DFT results

At the DFT-r2SCAN level, LaY2 (C2/m) shows a nearest neighbours (Y–Y) of 3.54 Å and a nearest neighbours (La–La) of 3.57 Å. According to DFT-r2SCAN, Sc2Pt4InAl (P-3m1) has a nearest neighbours (Pt–Al) of 2.61 Å, a nearest neighbours (Pt–In) of 2.66 Å and a nearest neighbours (Sc–Pt) of 2.85 Å. At the DFT-r2SCAN level, Ag5Zn (R32, rhombohedral) shows a nearest neighbours (Ag–Ag) of 2.85 Å and a nearest neighbours (Ag–Zn) of 2.87 Å. According to r2SCAN+rVV10, Tl2SnCl5F (I4mm, tetragonal) has a nearest neighbours (Sn–F) of 1.97 Å, a nearest neighbours (Sn–Cl) of 2.42 Å and a nearest neighbours (Tl–Cl) of 3.41 Å. According to DFT-r2SCAN, VCrRuGe (F-43m, cubic) has a nearest neighbours (Cr–Ge) of 2.57 Å and a nearest neighbours (V–Ru) of 2.57 Å. At the r2SCAN+rVV10 level, OsCl2F2 (Cmmm, orthorhombic) shows a nearest neighbours (Os–F) of 1.89 Å and a nearest neighbours (Os–Cl) of 2.36 Å. At the DFT-r2SCAN level, Ti3RhC (Cmcm, orthorhombic) shows a nearest neighbours (Ti–C) of 2.11 Å and a nearest neighbours (Ti–Rh) of 2.63 Å. At the DFT-r2SCAN level, BaPdZn (P213, cubic) shows a nearest neighbours (Pd–Zn) of 2.50 Å and a nearest neighbours (Ba–Pd) of 3.16 Å. According to DFT-r2SCAN, AgIn17Ga11 (Cm) has a nearest neighbours (Ga–Ga) of 2.64 Å, a nearest neighbours (In–Ga) of 2.79 Å, a nearest neighbours (Ag–Ga) of 2.81 Å and a nearest neighbours (In–In) of 2.94 Å. According to DFT-r2SCAN, RbCuCl2F (I4/mcm) has a nearest neighbours (Cu–F) of 1.94 Å, a nearest neighbours (Cu–Cl) of 2.24 Å and a nearest neighbours (Rb–Cl) of 3.30 Å. At the r2SCAN+rVV10 level, Sr2CaBi2 (Ibam) shows a nearest neighbours (Ca–Bi) of 3.15 Å and a nearest neighbours (Sr–Bi) of 3.33 Å. According to DFT-r2SCAN, SrUN2 (R-3m, rhombohedral) has a nearest neighbours (U–N) of 2.38 Å and a nearest neighbours (Sr–N) of 2.75 Å.